Calculated properties

According to transition-state theory on optB88-vdW//r2SCAN+rVV10, Mo(CO)6 adsorbed on a full inhibitor layer of HCOOH (bound by HCOOH → CHO2* + ½ H2; 5.6 per nm²), less one molecule per cell, on pristine TiN(100) (1.78 nm² periodic slab model) (remark: not checked against measurements; its electronic state is in doubt; with estimated vibrations) has a Arrhenius activation energy of molecular desorption (250 °C) of 0.98 eV, a log10 of the rate constant of molecular desorption in s⁻¹ (150 °C) of 7.2, a log10 of the rate constant of molecular desorption in s⁻¹ (250 °C) of 9.4 and a log10 of the rate constant of molecular desorption in s⁻¹ (350 °C) of 10.9.

According to transition-state theory on rev-vdW-DF2//r2SCAN+rVV10, (cyclopentadienyl)trimethoxohafnium adsorbed on a full inhibitor layer of butanethiol (bound by BuSH → C4H9S* + ½ H2; 6.1 per nm²), less one molecule per cell, on Cu (111), bare (1.48 nm² periodic slab model) (remark: not checked against measurements; with estimated vibrations) has a Arrhenius activation energy of molecular desorption (250 °C) of 0.56 eV, a log10 of the rate constant of molecular desorption in s⁻¹ (150 °C) of 11.7 and a log10 of the rate constant of molecular desorption in s⁻¹ (250 °C) of 13.0.

According to transition-state theory on HSE06-D3(BJ)//r2SCAN+rVV10, H2 adsorbed on β-Si3N4(0001) with 6.0 OH and 6.0 NH per nm², carrying the product of O-H* + RuCp2 → O-Ru(C5H5)* + CpH (1.50 nm² periodic slab model) (remark: not checked against measurements; the slab has a lower form) has a Arrhenius activation energy of molecular desorption (250 °C) of 0.54 eV, a log10 of the rate constant of molecular desorption in s⁻¹ (150 °C) of 8.9, a log10 of the rate constant of molecular desorption in s⁻¹ (250 °C) of 10.1, a log10 of the rate constant of molecular desorption in s⁻¹ (350 °C) of 10.9 and a log10 of the rate constant of molecular desorption in s⁻¹ (450 °C) of 11.5.

According to transition-state theory on optB88-vdW//r2SCAN+rVV10, MoCl5 adsorbed on a full inhibitor layer of (dimethylamino)dimethyl(octyl)silane (bound by SiMe2(nOct)(NMe2) → SiC12H28N* + ½ H2; 2.6 per nm²) on Mo (110), bare (1.54 nm² periodic slab model) (remark: not checked against measurements; each molecule is taken to wait as the bound ion; the adsorbed precursor is ionized, so this holds only at about one per cell; with estimated vibrations) has a Arrhenius activation energy of molecular desorption (400 °C) of 2.20 eV, a log10 of the rate constant of molecular desorption in s⁻¹ (250 °C) of -4.3, a log10 of the rate constant of molecular desorption in s⁻¹ (400 °C) of 0.4 and a log10 of the rate constant of molecular desorption in s⁻¹ (550 °C) of 3.4.

According to transition-state theory on rev-vdW-DF2//r2SCAN+rVV10, dichlorobis(cyclopentadienyl)hafnium adsorbed on a full inhibitor layer of aniline (bound by aniline → C6H6N* + ½ H2; 2.7 per nm²), less one molecule per cell, on W (110), bare (1.48 nm² periodic slab model) (remark: not checked against measurements; with estimated vibrations) has a Arrhenius activation energy of molecular desorption (250 °C) of 1.27 eV, a log10 of the rate constant of molecular desorption in s⁻¹ (150 °C) of 3.6, a log10 of the rate constant of molecular desorption in s⁻¹ (250 °C) of 6.5 and a log10 of the rate constant of molecular desorption in s⁻¹ (350 °C) of 8.5.

At the transition-state theory on r2SCAN+rVV10 level, bis(ethylcyclopentadienyl)ruthenium adsorbed on a full inhibitor layer of phenylphosphonic acid (bound by PhPO3H2 → PC6H6O3* + ½ H2; 1.9 per nm²) on bare Ru(0001) (1.57 nm² cell) (remark: not checked against measurements; with estimated vibrations) shows a Arrhenius activation energy of molecular desorption (250 °C) of 1.13 eV, a log10 of the prefactor of molecular desorption in s⁻¹ (250 °C) of 18.2, a log10 of the rate constant of molecular desorption in s⁻¹ (150 °C) of 4.7, a log10 of the rate constant of molecular desorption in s⁻¹ (250 °C) of 7.3 and a log10 of the rate constant of molecular desorption in s⁻¹ (350 °C) of 9.1.

According to transition-state theory on r2SCAN+rVV10, (1-ethyl-1,4-cyclohexadiene)(ethylbenzene)ruthenium adsorbed on amorphous SiO2 slab bearing 4.1 surface Si-CH3 groups per nm² (1.45 nm² periodic slab model) (remark: not checked against measurements; one patch of a glass that a learned potential made; the slab may have a lower form) has a Arrhenius activation energy of molecular desorption (250 °C) of 0.61 eV, a log10 of the prefactor of molecular desorption in s⁻¹ (250 °C) of 18.3, a log10 of the rate constant of molecular desorption in s⁻¹ (150 °C) of 11.0 and a log10 of the rate constant of molecular desorption in s⁻¹ (250 °C) of 12.4.

At the transition-state theory on optB88-vdW//r2SCAN+rVV10 level, tetraisopropoxohafnium adsorbed on a full inhibitor layer of bis(dimethylamino)dimethylsilane (bound by SiMe2(NMe2)2 + H* → SiC4H12N* + C2H7N; 1.7 per nm²) on amorphous HfO2 surface with an OH density of 6.7 nm⁻² (1.19 nm² periodic slab model) (remark: not checked against measurements; crowded by its periodic images; one patch of a glass that a learned potential made; with estimated vibrations) shows a Arrhenius activation energy of molecular desorption (250 °C) of 1.29 eV, a log10 of the rate constant of molecular desorption in s⁻¹ (150 °C) of 4.5, a log10 of the rate constant of molecular desorption in s⁻¹ (250 °C) of 7.4 and a log10 of the rate constant of molecular desorption in s⁻¹ (350 °C) of 9.4.

At the transition-state theory on optB88-vdW//r2SCAN+rVV10 level, MoCl5 adsorbed on a full inhibitor layer of butanethiol (bound by BuSH → C4H9S* + H*; 3.6 per nm²), less one molecule per cell, on bare CoSi2(111), ending in a Si-Co-Si trilayer (1.10 nm² cell) (remark: not checked against measurements; with estimated vibrations) shows a Arrhenius activation energy of molecular desorption (400 °C) of 2.08 eV, a log10 of the rate constant of molecular desorption in s⁻¹ (250 °C) of -1.2, a log10 of the rate constant of molecular desorption in s⁻¹ (400 °C) of 3.3 and a log10 of the rate constant of molecular desorption in s⁻¹ (550 °C) of 6.1.

At the transition-state theory on optB88-vdW//r2SCAN+rVV10 level, MoO2Cl2 adsorbed on a full inhibitor layer of acetylacetone (enol) (bound by Hacac + OH* → C5H7O2* + H2O; 2.8 per nm²) on wurtzite CoO(0001) with 5.7 bridging OH per nm² (a model of cobalt's native oxide) (1.40 nm² cell) (remark: not checked against measurements; this method nearly closes the oxide's gap; with estimated vibrations) shows a Arrhenius activation energy of molecular desorption (400 °C) of 2.46 eV, a log10 of the rate constant of molecular desorption in s⁻¹ (250 °C) of -6.0, a log10 of the rate constant of molecular desorption in s⁻¹ (400 °C) of -0.7 and a log10 of the rate constant of molecular desorption in s⁻¹ (550 °C) of 2.6.

At the transition-state theory on ωB97M-V//r2SCAN+rVV10 level, MoO2Cl2 adsorbed on a full inhibitor layer of octylphosphonic acid (bound by OctPO3H2 → OctPO3H2*; 4.5 per nm²), less one molecule per cell, on amorphous Al2O3 surface with an OH density of 7.2 nm⁻² (1.11 nm² periodic slab model) (remark: not checked against measurements; one patch of a glass that a learned potential made; the reference layer relaxed to a lower form; the slab has a lower form; with estimated vibrations) shows a Arrhenius activation energy of molecular desorption (400 °C) of 1.02 eV, a log10 of the rate constant of molecular desorption in s⁻¹ (250 °C) of 7.4, a log10 of the rate constant of molecular desorption in s⁻¹ (400 °C) of 9.6 and a log10 of the rate constant of molecular desorption in s⁻¹ (550 °C) of 11.0.

At the transition-state theory on optB88-vdW//r2SCAN+rVV10 level, pentakis(dimethylamido)tantalum adsorbed on a full inhibitor layer of bis(dimethylamino)dimethylsilane (bound by SiMe2(NMe2)2 → SiC4H12N* + C2H6N*; 1.3 per nm²), less one molecule per cell, on bare cubic TaN(100), distorted (1.54 nm² cell) (remark: not checked against measurements; its electronic state is in doubt; the ideal slab's distortion is peculiar to this cell; with estimated vibrations) shows a Arrhenius activation energy of molecular desorption (250 °C) of 1.81 eV, a log10 of the rate constant of molecular desorption in s⁻¹ (150 °C) of 1.0, a log10 of the rate constant of molecular desorption in s⁻¹ (250 °C) of 5.1 and a log10 of the rate constant of molecular desorption in s⁻¹ (350 °C) of 7.9.